Simulation summary

| compound | symmetry | case | theory | remark | result |
|---|---|---|---|---|---|
| wurtzite AlN | P63mc | antisite N on the Al sublattice, net magnetization 1 μB (q = -3), 0 μB (q = -4), metastable geometry for q = -3 | HISS | an unsure charge correction; such values missed their lab check | vertical defect-to-conduction-band transition energy, initial charge -4 2.77 eV; vertical optical emission energy, defect to valence band, charge -4 before capture 3.85 eV |
| H2S adsorbed on the fluorinated m-HfO2(-111) surface with a surface F density of 18.3 nm⁻² | - | non-dissociative adsorption, θ = 0.76 nm⁻² | RPA@PBEsol//r2SCAN+rVV10 | not checked against measurements; the surface is metastable, as it has a lower form; a bond of the surface opens | energy of adsorption, negative when adsorption is favorable -0.58 eV |